GFN1-xTB (tight binding) run on PbGe8Si3 (space group P3m1) finished: lowest optical phonon at the zone centre (negative if imaginary) = 19.40 cm⁻¹
PET-OMAD-S (machine-learned potential) run on MoZn3 (space group Pmm2) finished: lowest optical phonon at the zone centre (negative if imaginary) = 90.39 cm⁻¹
PBEsol run on Ni2Ag3 (space group R-3m) finished: lowest optical phonon at the zone centre (negative if imaginary) = 55.12 cm⁻¹
PET-MAD-S 1.6 (machine-learned potential) run on SrNbIr2Al (space group I-4m2) finished: lowest optical phonon at the zone centre (negative if imaginary) = 122.4 cm⁻¹
r²SCAN run on ScNb2Si (space group P4/mmm) finished: lowest optical phonon at the zone centre (negative if imaginary) = 134.7 cm⁻¹
HSE12 run on hexagonal diamond silicon finished: lowest optical phonon at the zone centre (negative if imaginary) = 112.0 cm⁻¹
r²SCAN run on magnesium sesquicarbide (space group C2/m), +1.2% strain applied along the [001] axis finished: lowest optical phonon at the zone centre (negative if imaginary) = 232.2 cm⁻¹
PBEsol run on ordered RhCd0.5Hg1.5 (space group Cmmm), -1.5% strain applied along the [010] axis finished: lowest optical phonon at the zone centre (negative if imaginary) = 70.68 cm⁻¹
MACE-MPA-0 (machine-learned potential) run on YZnAsO (space group R-3m) finished: lowest optical phonon at the zone centre (negative if imaginary) = 72.79 cm⁻¹
r²SCAN run on chalcopyrite copper indium telluride, -1% strain applied along the [100] axis finished: lowest optical phonon at the zone centre (negative if imaginary) = 51.06 cm⁻¹
HSE06 run on In2AlGaNAs3 (space group Cm) finished: lowest optical phonon at the zone centre (negative if imaginary) = 72.38 cm⁻¹
PBEsol run on Hf2Mo (space group P-3m1) finished: lowest optical phonon at the zone centre (negative if imaginary) = 31.28 cm⁻¹
MACE-MPA-0 (machine-learned potential) run on V5WC3 (space group P3m1) finished: lowest optical phonon at the zone centre (negative if imaginary) = 50.04 cm⁻¹
PET-OMAD-S (machine-learned potential) run on AgTaCl6 (space group R-3), at 1 gigapascals finished: lowest optical phonon at the zone centre (negative if imaginary) = 52.50 cm⁻¹
HSE06 run on V5Ru (space group Cmmm), (100) plane strained biaxially by +1.5%, remaining dimensions unchanged finished: lowest optical phonon at the zone centre (negative if imaginary) = 182.6 cm⁻¹
PBEsol run on Mg6ZnO7 (space group I4/mmm) finished: lowest optical phonon at the zone centre (negative if imaginary) = 110.4 cm⁻¹, mean electronic relative permittivity = 3.445, mean lattice thermal conductivity at 300 K = 21.23 W/(m K), lattice thermal conductivity across the c axis at 300 K = 25.04 W/(m K), mean lattice thermal conductivity at 300 K with a single isotope of each element = 22.36 W/(m K), long-wavelength refractive index (mean over directions) = 1.856
SG4 run on strontium hexafluorozirconate (space group Fm-3m) finished: lowest optical phonon at the zone centre (negative if imaginary) = 33.28 cm⁻¹
WC run on tellurium (space group R-3), at 1 gigapascals finished: lowest optical phonon at the zone centre (negative if imaginary) = 66.79 cm⁻¹
MACE-MPA-0+D3(BJ) (machine-learned potential) run on NaLiMgSe2 (space group I-4m2) finished: lowest optical phonon at the zone centre (negative if imaginary) = -44.30 cm⁻¹
r²SCAN run on TiSiC2 (space group P-4m2) finished: lowest optical phonon at the zone centre (negative if imaginary) = 274.8 cm⁻¹, mean lattice thermal conductivity at 300 K = 102.1 W/(m K), lattice thermal conductivity across the c axis at 300 K = 118.8 W/(m K), mean lattice thermal conductivity at 300 K with a single isotope of each element = 113.5 W/(m K)
r²SCAN run on Cd4SSe2Te (space group P4mm) finished: lowest optical phonon at the zone centre (negative if imaginary) = 20.92 cm⁻¹
MACE-MPA-0 (machine-learned potential) run on Pt6InGe (space group I-42m) finished: lowest optical phonon at the zone centre (negative if imaginary) = 21.48 cm⁻¹
LDA run on BAl3P3As (space group Pm) finished: lowest optical phonon at the zone centre (negative if imaginary) = 77.87 cm⁻¹
r²SCAN run on BaGa2O4 (space group P21) finished: lowest optical phonon at the zone centre (negative if imaginary) = 47.73 cm⁻¹, mean electronic relative permittivity = 3.221, long-wavelength refractive index (mean over directions) = 1.795